| crystal | case | method | remark | isotropic ⁷⁵As hyperfine coupling a [MHz] | axial ⁷⁵As hyperfine coupling b (A∥ = a + 2b) [MHz] |
|---|---|---|---|---|---|
| ZB GaAs | Ti interstitial defect (Ti_i), charge +1, spin 3/2, about Td symmetry, nucleus: As with 4 Ga at 2.45 to 2.46 Å, 6.34 Å from the atom with the most spin, mean of 24 alike | PBEsol on HSE06 geometries | the isotropic part lacks core polarization; in a test radical the isotropic part was over 25% off the all-electron value | 3.97 | 0.27 |